Simulation summary

| formula | space group | case | theory | volume per atom [Å³ per atom] |
|---|---|---|---|---|
| AuIn | P3m1 | - | PBE | 23.2 |
| TlNbO₄ | Cmmm | - | MACE-MPA-0 (machine-learned potential) | 13.9 |
| Sc₂GeSiO₇ | C2/m | C2/m atomic arrangement with 0% mixed pairs | rigid-ion Morse (force field) | 12.1 |
| AlSbO₂Se₂ | Cmmm | - | PBEsol | 16.9 |
| Ba3Mn2O6 | R-3c | - | PBE+U | 15.6 |
| NaSbTe2 | R-3m | +3.6% uniaxial strain along [0001] | LDA | 30.3 |
| FeCoCdPb | P4mm | - | SevenNet-l3i5 (machine-learned potential) | 17.0 |
| SnSi₃O₈ | C2/m | (010) in-plane biaxial strain of -3% | rigid-ion Morse (force field) | 8.9 |
| CuBiTe₂ | R3̄m | at 3 GPa | PET-OMAD-S (machine-learned potential) | 24.5 |
| MgCu2-type ScAl₂ | - | - | PBEsol | 17.8 |
| Co₂Pd₃Si₁₀ | I4/mmm | (001) in-plane biaxial strain of +0.8% | r2SCAN | 14.4 |
| BaPbS₂ | R3̄m | uniaxially strained by -3% along [112̄0] | PBEsol | 28.6 |